{"compound": "KRbGd2Se2S2", "space_group": "P2/m", "system": "1:1 superlattice", "method": "PBEsol+SOC", "magnetization M [μB/atom]": 1.74}